TASK on r2SCAN+rVV10 geometries predicts that a ferroelectric Pca2_1 Hf0.5Zr0.5O2(001) film sandwiched between O-terminated RuO2(100) electrodes under short-circuit conditions (8 cation planes thick, ordered alloy, rutile RuO2 strained to fit the film, abrupt single-domain model, polarization counted from cubic fluorite, with 1/2 O added for each outermost cation at its top interface, polarized toward the top interface) (remark: not checked against measurements; sensitive to spin in the reference capacitor; the reference film became distorted at an interface) has a change in electron barrier height at the top interface relative to the stoichiometric interface of 2.15 eV. rev-vdW-DF2 predicts that subsurface interstitial O under the Mo/Si-terminated tetragonal MoSi2(110) surface (least tightly bound of 3 adsorbed O per cell (5.6 per nm²), incorporated at its most favorable site up to 2.15 Å into the slab, with the others kept on the surface) (remark: metastable, as a structure with another adatom moved lies lower) has a lowest of the three vibrational frequencies of O (host atoms fixed) of 345 cm⁻¹, a frequency ν of the second stiffest of the three localized O modes with the host held fixed of 394 cm⁻¹ and a highest of the three vibrational frequencies of O (host atoms fixed) of 670 cm⁻¹.